First-principles data

Crystal & System & Theory & Remark & Energy of the conduction valley at 0.33 of the way from Γ to Z relative to the band edge (undoped host) [eV] \\
\hline
P-4m2 phase of Si₃Ge with oxygen substituted for 2.08% of its silicon atoms (7.5×10²⁰ dopants per cm³) & ordered alloy host, neutral dopants in a periodic supercell, site with 2 Si and 2 Ge neighbors, lattice fixed at undoped r2SCAN values, C_2v site, without spin-orbit coupling & r2SCAN & not checked against measurements & 0.189 \\